- regular Si-Si bond with added H and Cl near the interface of SiO2 on Si(001) (model 2), 1.9 Å into the Si from interface 1: HSE06 hybrid DFT (remark: one site in one model; not checked against measurements) passivation reaction energy (negative if exothermic) exchanging atoms with H2 molecules and Cl2 molecules (Fermi level at mid-gap of Si) -1.01 eV, passivation reaction energy (negative if exothermic) from HCl (Fermi level at mid-gap of Si) -0.03 eV